Calculated properties

Task: estimate the DFT (PBEsol) result for arsenic-site tellurium (Te_As) in MgNi2AsO6 [R3] (1/4 substitution).
Answer: density of electronic states g(E) within roughly 0.4 eV on either side of the Fermi level 0.252 states/eV per atom, spin polarization near the Fermi level 66.38 %, total spin moment per cell 13 μB and largest local magnetic moment (spin contribution) 1.431 μB

Q: What does DFT (r2SCAN) give for Au2Ag [I4/mmm]?
A: The density of electronic states g(E) within roughly 0.4 eV on either side of the Fermi level is 0.264 states/eV per atom.

Q: What does DFT (LDA) give for a neutral Ir-on-Ca antisite in Ca2IrO4 [Cmmm] (28-atom cell)?
A: The density of electronic states g(E) within roughly 0.4 eV on either side of the Fermi level is 0.394 states/eV per atom.

Task: estimate the hybrid DFT (HSE06) result for zirconium-site scandium (Sc_Zr) (site 3 of 3) in HfZr5In6 [Immm] (1/15 substitution).
Answer: density of electronic states g(E) within roughly 0.4 eV on either side of the Fermi level 0.518 states/eV per atom

Q: What does DFT (PBEsol) give for a neutral vacancy on the silver sublattice (V_Ag) (next to 7 Ag and 5 Al) in Ag4Al3 [Immm] (35 atoms per supercell)?
A: The density of electronic states g(E) within roughly 0.4 eV on either side of the Fermi level is 0.289 states/eV per atom.

Task: estimate the r2SCAN+D3(BJ) result for sulfur-site iodine (I_S) in HfTaSSe3 [P3m1] (1/4 substitution) (remark: doubtful: the average over energy may be far from the value at the Fermi level itself, and can even change the other way).
Answer: density of electronic states g(E) within roughly 0.4 eV on either side of the Fermi level 0.287 states/eV per atom

Task: estimate the DFT (r2SCAN) result for a neutral scandium interstitial (Sc_i) in Sc2ZrS3 [P63/mmc] (36 atoms per supercell).
Answer: density of electronic states g(E) within roughly 0.4 eV on either side of the Fermi level 0.490 states/eV per atom

Task: estimate the BEEF-vdW result for HfPtCuIn [F-43m].
Answer: density of electronic states g(E) within roughly 0.4 eV on either side of the Fermi level 0.363 states/eV per atom

Q: What does SG4 give for tin-site arsenic (As_Sn) in MgLaSn [P63/mmc] (1/12 substitution)?
A: The density of electronic states g(E) within roughly 0.4 eV on either side of the Fermi level is 0.371 states/eV per atom.

Task: estimate the DFT (r2SCAN) result for nitrogen-site carbon (C_N) (next to 3 Cr and 3 Ti) in CrTi2ZrN4 [R3m] (1/16 substitution).
Answer: density of electronic states g(E) within roughly 0.4 eV on either side of the Fermi level 0.312 states/eV per atom, spin polarization near the Fermi level -13.40 %, total spin moment per cell 8.839 μB and largest local magnetic moment (spin contribution) 2.414 μB

Q: What does HISS give for a neutral vacancy on the titanium sublattice (V_Ti) (site 3 of 4) in Ti6InBi [Amm2] (32 atoms per supercell)?
A: The density of electronic states g(E) within roughly 0.4 eV on either side of the Fermi level is 0.716 states/eV per atom.

Task: estimate the DFT (r2SCAN) result for a neutral calcium antisite on the platinum site (Ca_Pt) in CaLaPt2Ni6B2 [P6/mmm] (36 atoms per supercell) (remark: doubtful: the average over energy may be far from the value at the Fermi level itself, and can even change the other way).
Answer: density of electronic states g(E) within roughly 0.4 eV on either side of the Fermi level 0.377 states/eV per atom